Simulation summary

| crystal | theory | result |
|---|---|---|
| Ti electrode on GaP(110) with a spacer of AlP 2 planes thick | Our DFT code (LDA) | Φ_Bn 1.87 eV; work of separation W_sep 2.51 J m⁻²; Fermi-level pinning factor S 0.11 |
| B-type NiSi2 contact to 2.5 × 10²⁰ cm⁻³ doped Si with 1/3 monolayer of Ge in atomic plane 1 | Our DFT code (PBE) | Φ_Bn 0.433 eV; work of separation W_sep 2.27 J m⁻²; Fermi-level penetration into the slab's own bands 0.00 eV; log10 specific contact resistivity, p-type -8.95 Ω cm² |
| Zr3Si5 contact to 2.5 × 10²⁰ cm⁻³ doped Si with 1/3 monolayer of Al in atomic plane 1 | VASP (PBE) | Φ_Bn 0.0814 eV; Fermi-level penetration into the slab's own bands 0.00 eV; log10 specific contact resistivity, p-type -8.40 Ω cm² |